DFT results

Compound  Space group  Functional  Result
C12H12Br2CuN2  C2/c  r²SCAN+rVV10  net magnetic moment 0.03 μB/atom
CaLaIn2  P4/mmm  r2SCAN  permittivity at 633 nm (ε1) -7.0; permittivity at 633 nm (ε2) 23
BaAg(SO4)2  C2/m  r2SCAN  electrons per atom (filled shells, O 2p) 4.9; band centre from the valence band top (filled shells, O 2p) -3.22 eV
TbMnSi  Pnma  r2SCAN  absorption of a small sphere in water (400 to 700 nm) 16 μm²/μm³; absorption of a small sphere in water (700 to 1350 nm) 5.5 μm²/μm³